DFT results

GW (G0W0@PBE) gives Ga2CS (space group P3m1) (biaxially strained by +3.6% in the (10-10) plane) a theoretical band gap of 1.59 eV.